DFT results

Ti₂Sn₃O₁₀ [Cmm2] by HSE06 → Young's modulus in HSE06 281 GPa, shear modulus 108.9 GPa, bulk modulus in HSE06 224 GPa, polycrystalline Poisson's ratio 0.291
La₃Mn₂Sb₃O₁₄ [R3̄m] by HSE06 → Young's modulus in HSE06 216 GPa, shear modulus 84 GPa, bulk modulus 164.3 GPa, shear modulus of the softest plane and direction 78.8 GPa
Mn₂Fe₃Cr(PO₄)₆ [P1] by HSE06 → Young's modulus in HSE06 140 GPa, shear modulus in HSE06 53 GPa, bulk modulus 127.6 GPa
SnVO₄ [Cmmm] by HSE06 → Young's modulus in HSE06 315 GPa, shear modulus 123 GPa, bulk modulus 243 GPa, shear modulus of the softest plane and direction 58.0 GPa
In₂GeTe [I4̄2d] by HSE06 → Young's modulus in HSE06 55 GPa, shear modulus in HSE06 21 GPa, bulk modulus 42.8 GPa
MnTi₂O₅ [Cmcm] by HSE06 → Young's modulus in HSE06 182 GPa, shear modulus 68.2 GPa, bulk modulus in HSE06 183 GPa
Ba₂LaCu₂TaO₈ [P4/mmm] by HSE06 → Young's modulus in HSE06 201 GPa, shear modulus 80 GPa, bulk modulus 139.3 GPa, shear modulus of the softest plane and direction 60.7 GPa
CdZr(PO₄)₂ [C2/m] by HSE06 → Young's modulus in HSE06 96 GPa, shear modulus 39 GPa, bulk modulus 58 GPa, shear modulus of the softest plane and direction 19.7 GPa, minimum thermal conductivity 1.124 W/(m K)
VO (vanadium(II) oxide) [Pmmn] by HSE06 → Young's modulus in HSE06 262 GPa, shear modulus in HSE06 104 GPa, bulk modulus 181.3 GPa
high-temperature lanthanum orthoborate by HSE06 → Young's modulus in HSE06 117 GPa, shear modulus 44.2 GPa, bulk modulus 110 GPa
Gd₃YO₆ [Ia3̄] by HSE06 → Young's modulus in HSE06 163 GPa, shear modulus 62.4 GPa, bulk modulus in HSE06 142 GPa
ZnCN₂ (zinc carbodiimide) [I4̄2d] by HSE06 → Young's modulus in HSE06 66 GPa, shear modulus in HSE06 25 GPa, bulk modulus 76.9 GPa
orthorhombic perovskite lanthanum yttriate by HSE06 → Young's modulus in HSE06 172 GPa, shear modulus 66.1 GPa, bulk modulus 144 GPa
RbCr₃O₈ [C2/m] by HSE06 → Young's modulus in HSE06 47 GPa, shear modulus in HSE06 19 GPa, bulk modulus 30.2 GPa
corundum-type divanadium trioxide [R3̄c] by HSE06 → Young's modulus in HSE06 257 GPa, shear modulus in HSE06 98 GPa, bulk modulus 226.8 GPa; vs measured: shear modulus = 80.18 GPa (α-Al2O3 type (trigonal), single crystal, 273 K, Hill average, ultrasonic pulse), bulk modulus = 171 GPa (karelianite, isothermal, pressure derivative assumed 4, high-pressure XRD)
CoAl2O4 [Fd-3m] by HSE06 → Young's modulus in HSE06 263 GPa, shear modulus in HSE06 102 GPa, bulk modulus 212.4 GPa; vs measured: Young's modulus = 285 GPa (ceramic, 298 K, extrapolated to zero porosity)